Computed values

Pd3Ga in #140 | a learned potential, quasi-harmonic to first order, on a structure that the potential relaxed and DFT didn't | axial thermal expansivity (1/c)(dc/dT) at 300 K from an ML potential 8.3 10⁻⁶/K
MgSc2S4 in #10 | DFT-r2SCAN | electronic contribution to the dielectric constant from r2SCAN 6.48
SrGaSi in #187 | anisotropic Eliashberg theory in PBEsol | critical temperature within the anisotropic Migdal–Eliashberg formalism 7.6 K
LiPb2InSe4 in #10 | r²SCAN+rVV10 | formation energy -0.77 eV/atom
Bi2InS4Cl in C2/m | optB86b-vdW | magnetic moment 0.00 μB/atom
InGa3Se4 in R3m | r²SCAN+rVV10 | D_calc 5.16 g/cm^3 | ΔE vs. competing phases 19 meV/atom | cohesive energy 3.47 eV/atom
Ga5GeP3S in #20 | DFT-r2SCAN | magnetic moment 0.00 μB/atom
Cu3TeS3Br in #160, element: Cu | PBEsol, harmonic | lowest optical phonon frequency at Γ (PBEsol, negative if imaginary) 64 cm^-1 | highest Γ-point phonon frequency without LO-TO splitting (PBEsol) 341 cm^-1 | PBEsol-calculated frequency of the lowest-lying cell-doubling phonon (negative for an unstable mode) 33 cm^-1 | GGA-PBEsol frequency of the leading phonon instability (negative, 0 if absent) 0 cm^-1 | highest phonon frequency calculated with PBEsol 352 cm^-1 | average phonon wavenumber in GGA-PBEsol 165 cm^-1
Ga2Al3Ge4 in P-3m1 | DFT-r2SCAN | D_calc 5.24 g/cm^3 | ΔE vs. competing phases 286 meV/atom | cohesive energy 3.27 eV/atom | density of states at the Fermi level 0.39 per eV per atom
ZrSCl6 in #2 | the Bethe-Salpeter equation (on r²SCAN's bands) | S1 exciton binding energy (BSE) 2.128 eV | energy of the first bright exciton relative to the lowest singlet 1262 meV | first bright exciton's total oscillator strength 0.28 per nm³ | lowest bright exciton oscillator strength for optimally polarised light 0.8 per nm³ | exciton singlet–triplet splitting 758.4 meV
CaSc2GaC in #123 | DFT-r2SCAN | magnetic moment 0.00 μB/atom
ScGaAl3 in Cmmm | DFT-PBEsol | average volume per atom 16.7 A^3/atom